First-principles data

Compound	Space group	Case	Method	Remark	Result
hydroxylated α-Al2O3(1-102), with 4.1 terminal OH and 4.1 bridging OH per nm², after adsorbing 6.6 HCl per nm²	-	lateral cell area of 1.22 nm²	r²SCAN+rVV10	a rebuilt layer, which a real surface needn't reach; the starting surface has a lower form	valence band maximum of the slab's upper half relative to vacuum -8.03 eV; conduction band edge of the slab's upper half on the absolute (vacuum) scale -2.40 eV
one Mo adatom on strained Pt(111) (εxx = εyy = +1.5%)	-	-	PBEsol	not checked against measurements	lowest hopping diffusion barrier 0.563 eV; activation barrier for atomic exchange between the adatom and the surface layer 0.961 eV
Ni	Fm-3m, #225	free-standing 0.61 nm diameter [110] nanowire, 7-atom repeat unit	r²SCAN on rescaled PBEsol geometries	-	electronic density of states at the Fermi energy, N(EF) 1.04 states/(eV atom)
fluorinated m-HfO2(-111) slab with 18.3 F atoms per nm² of surface	-	O atom (bonded to C, and to Hf of the surface) of intact adsorbed CoCp(CO)2, coverage 0.76 × 10¹⁴ cm⁻²	r²SCAN+rVV10	the surface is metastable, as it has a lower form; a bond of the surface opens	interatomic distance between bonded O and C atoms 1.18 Å; O–Hf(surf) bond length 2.32 Å; vertical position with respect to the top non-H surface atom prior to adsorption 0.1 Å
bare bixbyite In2O3(111)	-	surface In atom (bonded to 5 O, and to Cl of the adsorbate; 0.9 Å below the adsorbate-free surface's top heavy atom) beside intact adsorbed HfCl4, coverage 0.56 per nm²	HSE06 ΔSCF on r²SCAN+rVV10 geometries	its lab check passed, but had no case like this; partly dissociated, with a bond stretched by over 18%; at best metastable, as a reacted form is lower	In 3d5/2 CLS relative to the substrate component 0.21 eV
Ta2C	P-3m1	dissolved Sb, rich limits set by the pure elements or spontaneous vacancies, ignoring other compounds	RPBE on r²SCAN geometries	the same calculation in r2SCAN missed its lab check	equilibrium activation energy for diffusion by the Ta vacancy mechanism, relative to its most stable site (Ta-rich limit) 8.11 eV; Q (V_Ta mechanism, equilibrium, C-rich, from the most stable site) 7.12 eV
intragranular diffusion of Sc in bulk Rh	-	-	r2SCAN	this method missed its lab check	energy difference between substitutional Sc and the most stable state of Sc there 0.00 eV; energy of the Sc–vacancy complex on Rh sites above the most stable Sc configuration there 1.68 eV
amorphous In-Ga-Zn oxide (In:Ga:Zn = 1:1:4)	-	O atom (neighbours Zn at 2.00 Å (which has 4 O), Zn at 2.00 Å (5 O), In at 2.08 Å (5 O), Ga at 2.15 Å (5 O)), defect-free, quenched sample 6, 1 eV broadening, energy scale calibrated to ZnO's measured peak	r²SCAN with half a core hole	such values missed their lab check; a learned potential made the glass	O K-edge absorption onset at a cross section of 0.25 Mb 531.54 eV; O K-edge XAS centroid (528–548 eV) 538.83 eV; O K-edge XAS peak position (1st of 3 peaks) 535.1 eV; O K-edge photoabsorption peak location (no. 2 of 3) 539.9 eV; hν at O K-edge XAS peak 3 of 3 545.9 eV
PtSe2 monolayer on a polar single-layer CuBiP2Se6 substrate	-	PtSe2 on the polar layer's Cu-free face, √3×√3 on 1×1 cells twisted by 30°, polar layer strained to fit with its dipole pointing away from the interface	optB86b-vdW	not checked against measurements	valence band edge Ev relative to the vacuum above the top surface -5.730 eV; CBM energy referenced to the top-surface vacuum level -4.633 eV
HfSiO4	I41/amd, #141	fluorine on the oxygen site neighboring titanium on the hafnium site, charge 0, spin 1/2, about Cs symmetry, nucleus: O with 1 Si at 1.62 Å, 1 Ti at 2.01 Å and 1 Hf at 2.21 Å, 2.01 Å from the atom with the most spin	DD-PBE0 on HSE06 geometries	the sign means little, as η is near 1	¹⁷O nuclear quadrupole coupling e²Qq/h -2.51 MHz
interstitial H near the amorphous Al2O3/β-Ga2O3(-201) interface	-	0.2 Å into the β-Ga2O3 from interface 1, bonded to 1 O at charge +1, bonded to 3 Al at charge -1	HSE06	one site in one model	net magnetic moment (spin only) in charge state +1 0.00 Bohr magnetons; d_min of the H atom (bond to O, q = +1) 0.980 Å; IAO-based partial atomic charge on H at total charge +1 0.39 e
wurtzite GaN	P63mc	interstitial O, charge -2, C3v symmetry, local vibrational mode: the 2nd highest of 3 found about its light atoms, in a phonon gap	HSE06 at r²SCAN's lattice	its lab check passed, but had no case like this	ω_harm 435 1/cm
amorphous In-Ga-Zn-O (In:Ga:Zn = 1:1:2)	-	O atom (neighbours Ga at 1.85 Å (which has 4 O), Zn at 1.99 Å (3 O), Zn at 2.07 Å (3 O), Zn at 2.10 Å (4 O); 2.45 Å from the defect) at an O vacancy (charge 0; the missing O was bonded to 1 Ga and 3 Zn; nearest metals Ga at 1.4 Å, Zn at 1.7 Å, Zn at 1.7 Å, Zn at 2.3 Å and Zn at 3.3 Å)	r²SCAN ΔSCF	not checked against measurements; a learned potential made the glass	core-electron binding energy shift ΔCEBE of O 1s from the O mean in the defect-free film 0.16 eV
decomposition of adsorbed HCOOH to adsorbed HCO and adsorbed OH on Ru(0001) with 5.9 preadsorbed O atoms per nm²	-	simulation cell of 1.02 nm² in the surface plane	r²SCAN+rVV10//rev-vdW-DF2	the same calculation in rev-vdW-DF2 missed its lab check on clean surfaces' barriers; the barrier may be too high, as the path starts above the reactants' lowest state; any barrier to entering the layer is left out	ETS − E(gas-phase reactant) -0.32 eV
interstitial H in amorphous In-Mg-Zn oxide (In:Mg:Zn = 3:1:2)	-	-	HSE06	a learned potential made the glass; not checked against measurements; some of its traps are shallow in r2SCAN, and may ionise in a larger cell	standard deviation across sites of the energy of a hydroxyl next to two trapped electrons relative to the hydride in charge state -1 0.42 eV
amorphous In-Ga-Zn-O (In:Ga:Zn = 2:1:2)	-	Zn atom (bonded to 3 O and 1 H; to 4 O without the defect; 1.67 Å from the defect) at an O vacancy holding one H (charge +1; as H on metal; the missing O was bonded to 1 Ga and 3 Zn; nearest metals Zn at 2.0 Å, Zn at 2.2 Å, Ga at 2.3 Å, Zn at 2.7 Å and Zn at 3.3 Å)	r2SCAN	such values missed their lab check; a learned potential made the glass	C_Q(⁶⁷Zn) -16.1 MHz; η (EFG) 0.88